Mg₂Sn₂As₃P (space group C2)
functional: r2SCAN+rVV10
E_form: -0.40 eV atom⁻¹

SrSn2S3 (space group Imm2)
functional: r2SCAN+rVV10
bulk elastic modulus: 45 GPa

CuGe₂SbTe₄ (space group R3m)
functional: DFT (r2SCAN)
E_form: -0.02 eV atom⁻¹

ScGa₃N₄ (space group P6₃mc), temperature: 300
functional: DFT (r2SCAN)
largest principal value of the r2SCAN BTE lattice thermal conductivity tensor at 300 K: 62.11 W m⁻¹ K⁻¹
average lattice thermal conductivity κ_L at 300 K without isotope scattering (Boltzmann transport equation, r2SCAN): 57.85 W m⁻¹ K⁻¹
four-phonon (4ph) share of scattering among the phonons responsible for heat transport at 300 K from the Peierls–Boltzmann equation in r2SCAN: 3.1 %
mean free path above which phonons carry half of the heat at 300 K (Boltzmann transport, r²SCAN): 226.0 nm
κ_lat along the a axis at 300 K from the phonon Boltzmann equation in r2SCAN: 51.44 W m⁻¹ K⁻¹
phonon thermal conductivity along b at 300 K from r²SCAN Boltzmann transport calculations: 51.44 W m⁻¹ K⁻¹